Calculated properties

[r2SCAN+rVV10//rev-vdW-DF2] dissociation of adsorbed H2 into 2 adsorbed H on Al-terminated Al3Ti(110) precovered with I at 8.6 atoms/nm², surface cell area 1.4 nm² (remark: the same calculation in rev-vdW-DF2 missed its lab check on clean surfaces' barriers; the layer has a lower arrangement that the search missed; the surface itself rearranges; counts from the reactant's rearranged layer; the top may be too high, as its layer is in a higher form than the reactant's; the search may have missed a lower arrangement of the layer; may include a further rebuilding of the surface; a lower path may have been missed; DFT didn't follow the whole path): energy of the transition state relative to the gas-phase reactant = 1.26 eV
[r2SCAN+rVV10//rev-vdW-DF2] reaction RhCl(CO)2* → RhCl(CO)* + CO* on Si-terminated MnP-type RhSi(011) (axes b < a < c) precovered with 7.6 Cl per nm², surface cell area 1.58 nm² (remark: the same calculation in rev-vdW-DF2 missed its lab check on clean surfaces' barriers; the layer rearranges into a higher form than its reference, and a lower one may exist; any barrier to entering the layer is left out): energy of the transition state relative to the gas-phase reactant = -1.68 eV
[RPBE//rev-vdW-DF2] SiHCl3* → SiCl3* + H* on Si-terminated C54-TiSi2(111) with 8.8 Br/nm² preadsorbed, surface cell area 1.36 nm² (remark: the layer has a lower arrangement that the search missed; the surface itself rearranges; the search may have missed a lower arrangement of the layer; may include a further rebuilding of the surface; the layer is metastable): energy of the transition state relative to the gas-phase reactant = 2.42 eV
[optB88-vdW//rev-vdW-DF2] WOF4* → WF4* + O* on Si-terminated tetragonal WSi2(112) with 14.5 preadsorbed Si atoms/nm², surface cell area 1.24 nm² (remark: the same calculation in rev-vdW-DF2 missed its lab check on clean surfaces' barriers; the search may have missed a lower arrangement of the layer; only an estimate, as no saddle converged): energy of the transition state relative to the gas-phase reactant = -0.37 eV
[optB88-vdW//rev-vdW-DF2] transfer of one chlorine atom from CoCl2* to the surface, leaving CoCl*, on CoSi(100) (Co/Si-terminated, 6.8 preadsorbed CH3/nm²), surface cell area 1.17 nm² (remark: the same calculation in rev-vdW-DF2 missed its lab check on clean surfaces' barriers; the barrier may be too high, as the path starts above the reactants' lowest state; the layer rearranges into a higher form than its reference, and a lower one may exist): energy of the transition state relative to the gas-phase reactant = -2.00 eV, energy of the transition state less that on the clean surface, both relative to the gas = 1.21 eV
[r2SCAN+rVV10//rev-vdW-DF2] the reaction SiH3N(CH3)2* → N(CH3)2* + SiH3* on Ni-terminated δ-Ni2Si(100) (axes b < a < c) precovered with 22.9 Ni per nm², 1.05 nm² cell (remark: the same calculation in rev-vdW-DF2 missed its lab check on clean surfaces' barriers; may include the slab's own magnetism): energy of the transition state relative to the gas-phase reactant = -0.82 eV, energy of the transition state less that on the clean surface, both relative to the gas = 0.81 eV
[r2SCAN+rVV10//rev-vdW-DF2] reaction Ru(C6H6)(tmm)* → Ru(CH2C(CH)CH2)(C6H6)* + H* on Ru(0001) precovered with 7.5 NH per nm², 1.59 nm² cell, tmm: trimethylenemethane (remark: the same calculation in rev-vdW-DF2 missed its lab check on clean surfaces' barriers; the layer has a lower arrangement that the search missed; any barrier to entering the layer is left out): energy of the transition state relative to the gas-phase reactant = -0.50 eV
[RPBE//rev-vdW-DF2] reaction Ir(acac)3* → Ir(acac)2* + acac* on Ir(111) predosed with 3.1 C2H5 per nm², 1.61 nm² cell, acac: acetylacetonate (remark: any barrier to entering the layer is left out; DFT didn't follow the whole path): energy of the transition state relative to the gas-phase reactant = 5.13 eV